Computed values

Within DFT-r2SCAN, NaTaB2O6 (#148) (element: Na) is found to have a sodium binding energy (weakest-bound atom) of 5.56 eV, a deinsertion voltage for the most easily removed sodium atom of 5.56 V, a partial atomic volume of the most easily extracted sodium atom of -15.3 Å3 and a change in total magnetic moment of the cell on removing one Na atom of 0.57 μ_B.

Within DFT-r2SCAN, ZnNa3B5O10 (#14) is found to have a sodium binding energy (weakest-bound atom) of 4.98 eV, a deinsertion voltage for the most easily removed sodium atom of 4.98 V, a partial atomic volume of the most easily extracted sodium atom of -5.2 Å3, a change in total magnetic moment of the cell on removing one Na atom of 1 μ_B and an initial Na extraction voltage of 4.98 V.